[rVV10] carbon ditelluride (P4_2/mnm, #136), at a pressure of 0.5 GPa (remark: doubtful: it relaxed to a cell whose proportions differ from the given one's by over 8%): hole mass (harmonic mean over directions) = 0.777 m_e
[PET-OMat-S (machine-learned potential)] La1 Mn2 N1 Si1 (Cmcm, #63), +1.5% uniaxial strain parallel to [100]: volume = 14.8 Å³ per atom
[hybrid DFT (HSE06)] Ca1 P4 Ti1 Y2 (P2/m, #10): calculated band gap = 0.00 eV
[DFT (PBEsol)] Ba1 Cr2 O5 (Pmmn, #59): shear modulus (Hill average) = 36.94 GPa, Young's modulus (Hill average) = 94.18 GPa, largest spin moment on one atom = 1.468 μB, Poisson's ratio (Hill average) = 0.275, longitudinal speed of sound in a polycrystal = 4.954 km/s
[WC] As1 Au2 P1 Sr2 (P-6m2, #187), under uniaxial strain of +2.4% in the [11-20] direction, other dimensions fixed: calculated band gap = 0.00 eV
[DFT (r2SCAN)] MoRu4Co3 (Cmm2): volume = 12.8 Å³ per atom
[DFT (r2SCAN)] Ag2 Co2 Cu1 (R3m, #160): density of states within about 0.2 eV of the Fermi level = 0.551 states/eV per atom, spin polarisation near the Fermi level = -52.84 %, largest spin moment on one atom = 2.031 μB
[hybrid DFT (HSE06)] As2 Sc3 Se1 (P6_3/mmc, #194), +3% uniaxial strain parallel to [0001]: density of states within about 0.4 eV of the Fermi level = 0.263 states/eV per atom
[hybrid DFT (HSE06)] Cd1 Mg1 S1 Se1 (R3m, #160), -0.75% uniaxial strain parallel to [0001]: lattice constant a = 4.190 Å, lattice constant c = 40.63 Å, density = 3.996 g/cm³, mean distance to the nearest neighbour = 2.525 Å, shortest distance from Mg to its first shell of neighbours = 2.442 Å, longest distance from Mg to its first shell of neighbours = 2.568 Å
[hybrid DFT (HSE06)] tin telluride (P6_3/mmc, #194): calculated band gap = 0.00 eV; vs measured: SnTe (rock salt): band gap = 0.18 eV (300 K, direct)
[r²SCAN+D3(BJ)-ATM] C5H3BrN2Te2 (P1, #1), at a pressure of 4 GPa: volume = 13.8 Å³ per atom
[TM] ZrNbCN (Pmma), +1% biaxial strain in the (001) plane, other dimensions held: reflectance at 589 nm = 35.99 %, refractive index at 589 nm = 2.474, extinction coefficient at 589 nm = 1.842, refractive index at 193 nm = 2.078, extinction coefficient at 193 nm = 2.197
[DFT (PBEsol)] Al1 Mo2 Ti3 (P4/mmm, #123): volume = 15.6 Å³ per atom
[PBEsol+DMFT] Fe5 Ga7 (I4mm, #107): largest lasting moment of a d shell in the paramagnet = 1.261 μB, largest instantaneous moment of a d shell = 2.082 μB, mass enhancement of the quasiparticles = 2.653
[SOGGA11] Sc6 Ti1 Zr1 (Pmm2, #25): density of states within about 0.2 eV of the Fermi level = 1.843 states/eV per atom, spin polarisation near the Fermi level = -6.44 %, largest spin moment on one atom = 0.363 μB
[DFT (PBEsol)] Mg2 S1 Te1 (Pmc2_1, #26): volume = 27.4 Å³ per atom